fluorine interstitial close to the amorphous Al₂O₃/amorphous InGaZnO₄ interface, 0.2 Å from interface 1 in a-Al₂O₃, bonded to 2 Al for q = +1 and to 3 Al for q = -1
functional: r2SCAN
remark: one site in one model; shallow levels aren't counted; includes a wider rearrangement of the stack; the defect moves or rebonds away from this site
stable charge with the Fermi level at the VBM of amorphous InGaZnO4: 1 e
stable charge with the Fermi level at the CBM of amorphous InGaZnO4: -1 e

V_O + S near the interface of a-SiO₂ on a-InGaZnO₄ (model 2), at a depth of 1.3 Å in amorphous InGaZnO₄ from interface 2
functional: HISS
remark: one site in one model; shallow levels aren't counted; the passivant doesn't stay bonded at the defect; includes a wider rearrangement of the stack; a more oxidized form may be more stable; its depth differs with its charge
stable charge with the Fermi level at the VBM of amorphous InGaZnO4: 6 e

oxygen interstitial close to the amorphous HfO₂/amorphous InGaZnO₄ interface, interface 2, 0.8 Å into a-HfO₂, bonds to 1 Hf + 1 In + 1 O (q = 0) and to 3 Hf + 1 In (q = -2)
functional: HISS
remark: one site in one model; shallow levels aren't counted
stable charge with the Fermi level at the VBM of amorphous InGaZnO4: 0.00 e
stable charge with the Fermi level at the CBM of amorphous InGaZnO4: -2 e